Mg<sub>2</sub>AgB<sub>3</sub> (P-3m1)
functional: isotropic Eliashberg theory in r2SCAN
T<sub>c</sub> (iso. Eliashberg, r2SCAN): 3.4 K

HfTa<sub>3</sub>Ir<sub>4</sub>Sn<sub>4</sub> (P-43m)
functional: isotropic Eliashberg theory in r2SCAN
T<sub>c</sub> (iso. Eliashberg, r2SCAN): 0.4 K

MgMo<sub>2</sub>N<sub>3</sub> (P6<sub>3</sub>/mmc)
functional: isotropic Eliashberg theory in r2SCAN
T<sub>c</sub> (iso. Eliashberg, r2SCAN): 6.6 K

LaMg<sub>12</sub> (I4/mmm)
functional: isotropic Eliashberg theory in r2SCAN
T<sub>c</sub> (iso. Eliashberg, r2SCAN): 0.0 K

WMo3Re4 (Pmm2)
functional: isotropic Eliashberg theory in r2SCAN
T<sub>c</sub> (iso. Eliashberg, r2SCAN): 16.7 K

Ba<sub>4</sub>Pt<sub>5</sub>Cd (C2/m)
functional: isotropic Eliashberg theory in r2SCAN
T<sub>c</sub> (iso. Eliashberg, r2SCAN): 0.0 K

Ni<sub>3</sub>PtSi<sub>4</sub> (P2<sub>1</sub>/m)
functional: isotropic Eliashberg theory in r2SCAN
T<sub>c</sub> (iso. Eliashberg, r2SCAN): 0.0 K

Ti<sub>2</sub>Pt<sub>15</sub>Sn<sub>3</sub> (R-3m)
functional: isotropic Eliashberg theory in r2SCAN
T<sub>c</sub> (iso. Eliashberg, r2SCAN): 0.0 K

Ti4BN2 (Cmcm)
functional: isotropic Eliashberg theory in r2SCAN
T<sub>c</sub> (iso. Eliashberg, r2SCAN): 0.0 K

NiP<sub>2</sub> (Pnnm)
functional: isotropic Eliashberg theory in r2SCAN
T<sub>c</sub> (iso. Eliashberg, r2SCAN): 0.0 K

CaTaN<sub>2</sub> (R-3m)
functional: isotropic Eliashberg theory in r2SCAN
T<sub>c</sub> (iso. Eliashberg, r2SCAN): 16.0 K

TlBaCu<sub>4</sub>Se<sub>4</sub> (Cmmm)
functional: isotropic Eliashberg theory in r2SCAN
T<sub>c</sub> (iso. Eliashberg, r2SCAN): 0.0 K

Th5Sn3B (P63/mcm)
functional: isotropic Eliashberg theory in r2SCAN
T<sub>c</sub> (iso. Eliashberg, r2SCAN): 1.4 K

Nb6MoB8C3 (P-3m1)
functional: isotropic Eliashberg theory in r2SCAN
T<sub>c</sub> (iso. Eliashberg, r2SCAN): 8.3 K

La<sub>2</sub>SnSe (P4/mmm)
functional: isotropic Eliashberg theory in r2SCAN
T<sub>c</sub> (iso. Eliashberg, r2SCAN): 0.0 K